Simulation summary

With PBEsol, we obtain for S on Al's site at the 1/2⟨110⟩ 60° dislocation in Al in Fm-3m, #225 (b = 1/2⟨110⟩, ξ ∥ ⟨110⟩, (111) glide plane, defect repeated periodically every 8.5 Å along the line) a distance from S to its nearest atom (in the bulk) of 2.41 Å and a Löwdin charge of S (in the bulk) of -0.09 e.
Calculations on S on P's site at the P core of the Lomer edge dislocation in GaP in F-43m, #216 (Burgers vector 1/2⟨110⟩, line along ⟨110⟩, glide plane (001), core structure: 5/7 ring, one defect per 15.4 Å of line) with r2SCAN (remark: the crystal between the cell's cores is strongly sheared) yield a distance from S to its nearest atom (at the core, charge +1) of 2.31 Å, a Löwdin charge of S (at the core, charge +1) of -0.05 e, a distance of its best site from the core's centre (charge +1) of 3.8 Å and an excess Voronoi volume of its best site in the clean core (charge +1) of -10.9 %.